Computed values

Formula, Symmetry, Case, Method, Remark, d_avg (Ni site to first-shell neighbours) [angstrom]
wilkmanite (Ni3Se4), -, -, r2SCAN, -, 2.495
Sc3Ni4Zn2, C2/m, -, r2SCAN, -, 2.811
Ni6InSn2, C2/m, -, PBEsol, -, 2.641
Ni3Ir2Si5, C2/m, -, r2SCAN, -, 2.523
Ni4FeGa5, P4/mmm, on the lattice of Ru4FeGa5, r2SCAN, doubtful: the result may have an error that comes from the set-up or the analysis, 2.707